Calculated properties

Compound; Theory; Remark; Dissociation energy at 0 K [eV]
gas-phase dissociation GeMe3Cl⁺ → GeMe3⁺ + Cl; ωB97M-V//ωB97X-D3(BJ); not checked against measurements; 1.21